Calculated properties

crystal & symmetry & functional & remark & formation energy [eV per atom] & measured \\
\hline
Au$_2$CdSiS$_4$ & I$\bar{4}$2m & PET-OMat-S (machine-learned potential) & - & -0.30 & - \\
Rb$_2$MnI$_5$Br & I4mm & MS-PBEl & - & -1.00 & - \\
Al$_7$PAs$_6$ & R3m & DFT (PBEsol) & - & -0.45 & - \\
MgCd2ZnSe4 & P-42m & PET-OMat-S (machine-learned potential) & - & -0.79 & - \\
Sr$_2$MgZn & R3m & MS-B86bl & - & -0.05 & - \\
Ga2Al2N3As & Cmm2 & MS-PBEl & doubtful: it includes the strain energy of another functional's geometry & -0.45 & - \\
HfZr$_4$Ga & P4/mmm & LAK & doubtful: it includes the strain energy of another functional's geometry & -0.12 & - \\
Nb$_2$O$_5$ & Ama2 & DFT (PBEsol) & - & -2.58 & Nb2O5 (phase not stated): formation enthalpy -1940 kJ/mol \\